First-principles data

Crystal; Space group; System; Theory; Remark; Result; expt.
monoclinic Bi₈SeS₅Te₆; Pm, No. 6; -; r2SCAN+D3(BJ); -; "unit-cell edge length a 7.281 Å; lattice parameter b 4.203 Å; unit-cell edge length c 20.11 Å; density ρ 7.277 g/cc; average distance from each atom to its closest neighbor 2.955 Å; angle between the a and c axes of the conventional cell 96.98 deg"; -
Ag2CuAl4; R3m; -1% biaxial strain in the (0001) plane; hybrid DFT (HSE06); -; mean atomic volume 15.7 Å³ per atom; -
Bi3SbSe2Te4; Pm; -2% biaxial strain in the (010) plane; GFN1-xTB (tight binding); -; "strain energy 8.659 meV per atom; average in-plane normal stress (+ tensile, − compressive) -2.609 GPa"; -
cubic Sr₃MgO; Pm3̄m, No. 221; -; hybrid DFT (HSE06); -; DOS near EF (about ±0.2 eV) 0.516 states/eV per atom; -
monoclinic MgGe₂Sn₂O₅; Cm, No. 8; -; AM05; -; theoretical minimum direct band gap 1.713 eV; -
orthorhombic Co₅Ni₆Al; Immm, No. 71; -; MACE-MPA-0 (machine-learned potential); -; lowest ω_opt(Γ) (< 0 if imaginary) 129.4 1/cm; -
tetragonal ScAlTa₂O₈; I4̄, No. 82; -; DFT-PBEsol; -; theoretical minimum direct band gap 3.559 eV; -
tetragonal SrMoO₄ (strontium molybdate); I4₁/a, No. 88; under 16 GPa pressure; DFT (LDA); doubtful; effective mass of electrons 3.25 m_e; -
Sc2Rh4TlAl; P4/mmm; -; hybrid DFT (HSE06); -; lowest ω_opt(Γ) (< 0 if imaginary) 111.9 1/cm; -
cubic VFe₂Al; Fm3̄m, No. 225; +0.5% equibiaxial strain in (001); DFT (LDA); -; "DOS near EF (about ±0.2 eV) 0.119 states/eV per atom; strain energy 0.888 meV per atom; average in-plane normal stress (+ tensile, − compressive) 2.593 GPa"; -
Ta4RhSi; I422; -; DFT (r2SCAN); -; "elastic modulus C33 364.5 GPa; elastic modulus C44 103.4 GPa; ν_VRH 0.323; speed of sound (longitudinal, polycrystalline) 4.995 km s⁻¹; transverse acoustic velocity vT in polycrystalline form 2.556 km s⁻¹; elastic Debye temperature θD 334.3 K"; -
LaScAl2O6; P-3m1; -; hybrid DFT (HSE06); -; theoretical Eg 5.22 eV; -
tetragonal Y₂CrPt₃Si₄; P4̄m2, No. 115; -; DFT (r2SCAN); -; B0 152 GPa; -
monoclinic Hg₄ZnSeTe₄; Cm, No. 8; -; DFT (r2SCAN); -; "G_VRH 15.45 GPa; Young's modulus (Voigt–Reuss–Hill average) 41.41 GPa; ν_VRH 0.340; speed of sound (longitudinal, polycrystalline) 2.937 km s⁻¹; transverse acoustic velocity vT in polycrystalline form 1.444 km s⁻¹; elastic Debye temperature θD 151.0 K"; -
Sr4AuHg3; Pmm2; -; vdW-DF2; -; DOS near EF (about ±0.2 eV) 0.547 states/eV per atom; -
tetragonal CaNiO; P4₂/mmc, No. 131; same cell size and shape as CaNiN; optB86b-vdW; -; magnetic moment 0.00 μ_B/atom; -
rhombohedral Cd₃PbS₂Te₂; R3m, No. 160; -; MS0; doubtful: it includes the strain energy of another functional's geometry; enthalpy of formation -0.42 eV/atom; -
tetradymite-type Bi2Te2Se; R-3m; +1.5% uniaxial strain along [11-20]; r2SCAN+D3(BJ); -; "strain energy 1.304 meV per atom; longitudinal stress in uniaxial tension (+) or compression (−) 0.842 GPa"; -
rhombohedral CsCrTe₂; R3m, No. 160; +1% equibiaxial strain in (0001); PBEsol+SOC; -; magnetic moment 0.75 μ_B/atom; -
monoclinic Mo₂ReS₄Se₂; Cm, No. 8; under biaxial strain of +1.5% in the (001) plane, other dimensions fixed; r2SCAN+D3(BJ); -; "average distance from each atom to its closest neighbor 2.414 Å; minimum first-shell distance around Se 2.524 Å; longest center-to-vertex distance in the Se coordination polyhedron 2.535 Å"; -
rhombohedral In₂B₃NSb₄; R3m, No. 160; -; DFT (r2SCAN); -; enthalpy of formation 0.49 eV/atom; -
chalcopyrite CuBSe2; I-42d; at 12 GPa; AM05; -; theoretical minimum direct band gap 1.137 eV; -
tetragonal Cs₂NbCl₄I₂; I4/mmm, No. 139; -; DFT (LDA); -; DOS near EF (about ±0.2 eV) 0.994 states/eV per atom; -
tetragonal BaSrFe₂O₆; P4/mmm, No. 123; shear strain of +4.5% between the [001] and [100] directions; DFT (r2SCAN); -; magnetic moment 0.78 μ_B/atom; -
A15 Ti₃Ir; -; -; r2SCAN+D3(BJ)-ATM; -; theoretical Eg 0.00 eV; band gap 0 eV (A15, a metal, no gap)
scheelite-type barium tungstate; I4₁/a, No. 88; -; DFT (r2SCAN); doubtful; effective mass of electrons 1.72 m_e; -
tetragonal CrFe₅Al₄; P4/mmm, No. 123; uniaxial [001] strain of +0.75%; DFT-PBEsol; doubtful; "DOS near EF (about ±0.2 eV) 1.014 states/eV per atom; DOS spin polarization near EF -50.12 %"; -
Ti3Pt3Si2Ge; P-6; -; MACE-MPA-0 (machine-learned potential); -; "G_VRH 67.18 GPa; Young's modulus (Voigt–Reuss–Hill average) 177.2 GPa; elastic modulus C11 239.9 GPa; elastic modulus C12 104.2 GPa; elastic modulus C13 142.2 GPa; elastic modulus C33 212.9 GPa"; -
monoclinic SnCd₅S₃TeSe₂; Cm, No. 8; -; DFT (r2SCAN); -; ⟨dNN⟩ (Cd site, 6-fold coordination) 2.843 Å; -
Li2HgSnS2Te2; Fmm2; -; PBEsol+D3(BJ); doubtful: the gap is so narrow that the bands may be inverted; harmonic average of the effective mass of holes over crystal directions 0.232 m_e; -
Ti2TaMn; I4/mmm; -; DFT-PBEsol; -; DOS near EF (about ±0.2 eV) 1.257 states/eV per atom; -
monoclinic Ba₆Au₃Sb₂As; C2/m, No. 12; ordered C2/m structure; AK13; -; theoretical Eg 1.37 eV; -